Computed values

Compound; Space group; Case; Functional; Remark; Result
zinc blende HfC; -; neutral C self-interstitial (C_i), 32-atom supercell; PBEsol; -; maximum host-atom displacement Δr_max 0.540 Å
HgPdCs2I3Cl3; Fmm2; -; PW91; -; ΔHf -1.20 eV atom⁻¹
VTiO4; I-4m2; (100)-oriented surface, d_slab = 7.5 Å; PBE; -; computed electronic band gap 0.00 eV
ordered In0.5Ga0.5Se0.5Te0.5; Cm; sheet, 1L; rev-vdW-DF2; doubtful; ionisation energy 5.52 eV
ordered Na0.5Li0.5C; Imm2; (100)-oriented surface, d_slab = 8.1 Å; PBEsol; -; conduction band minimum below the vacuum level 1.07 eV
In2Ga3As5; C2; -; PBEsol; -; "lattice constant a 13.03 Å; lattice parameter b 5.846 Å; c-axis length 9.218 Å; crystal density 5.423 g cm⁻³; nearest-neighbor distance averaged over all atoms 2.498 Å; β (conventional cell) 134.8 °"
Li8S3O; Pm-3m; As-for-O substitution (As_O), substitution level 1/4; PBEsol; -; "M_tot per cell 1 Bohr magnetons; highest spin moment of any atom 0.238 Bohr magnetons"
AlInO3; R32; neutral antisite Al on the In sublattice (Al_In), 40-atom supercell; PBEsol; -; "computed width of the largest electronic gap close to EF 2.229 eV; computed electronic gap between occupied and empty levels 2.229 eV"
GeBi2Te4; R3m; sheet, 1L; MS2; doubtful; conduction band minimum below the vacuum level 4.26 eV
tolbachite (CuCl2); -; sheet, 1L; r²SCAN+D3(BJ); -; ionisation energy 7.10 eV
ordered InSe0.5S0.5; -; Sb-for-S substitution (Sb_S) in a sheet, 11.1% Sb substitution; PBEsol; -; "computed width of the largest electronic gap close to EF 1.184 eV; computed electronic gap between occupied and empty levels 0.130 eV"
W2MoSi6; C222; (001) surface, 13.2 Å film; PBEsol; -; work function 4.33 eV